Calculated properties

1. HfMo2CN2 [I4mm], on the lattice of HfNb2CN2: optPBE-vdW calculated band gap 0.00 eV
2. RuPt$_2$Cd [P4/mmm, #123]: GGA-PBEsol calculated band gap 0.00 eV
3. NaInSnO4 [I-4], on the lattice of NaInGeO4: SCAN0 calculated band gap 4.45 eV
4. CdZnHg2STe3 [Amm2], -0.8% biaxial strain in the (001) plane: B3PW91 calculated band gap 1.01 eV
5. CaRuNiSi$_2$ [I$\bar{4}$m2, #119], same cell size and shape as CaRuPtSi$_2$: HSE06 hybrid DFT calculated band gap 0.00 eV
6. Ti$_2$TaGe$_6$ [C222, #21]: LDA (VWN) calculated band gap 0.00 eV
7. In$_2$Ga$_2$PAs$_3$ [R3m, #160], P = 1 GPa: HSE06 hybrid DFT calculated band gap 0.66 eV
8. zincblende BN: DFT-LDA calculated band gap 4.36 eV; vs observed: band gap 6.0 eV (cubic, uncertainty 0.5 eV, X-ray emission spectra)